First-principles data

| formula | system | functional | remark | result |
|---|---|---|---|---|
| bare copper(111) | reaction HfCl4 → HfCl3* + Cl* at a full inhibitor layer of p-toluidine (bound by toluidine → C7H8N* + ½ H2; 4.0 per nm²), 1.48 nm² cell | rev-vdW-DF2//r2SCAN+rVV10 | not checked against measurements; the inhibitors move aside, over an unknown barrier | reaction energy (from the separated reactants to the adsorbed products) -0.02 eV |
| NH2/NH-terminated amorphous Si3N4 (4.3 NH2/nm², 4.3 NH/nm²) | reaction [C6H5O]* + Hf(NMe2)4 → NMe2* + [C6H5O]Hf(NMe2)3 (Hf(NMe2)4 = tetrakis(dimethylamido)hafnium) at a full inhibitor layer of phenol (bound by phenol → C6H5O* + H*; 1.7 per nm²), less one molecule per cell,, 1.16 nm² cell | ωB97M-V//r2SCAN+rVV10 | not checked against measurements; its edge-sharing tetrahedra may be unusually reactive; one patch of a glass that a learned potential made; the slab has a lower form | reaction energy (from the separated reactants to the adsorbed products) -1.54 eV; reaction energy (from the separated reactants to the separated products) -0.12 eV |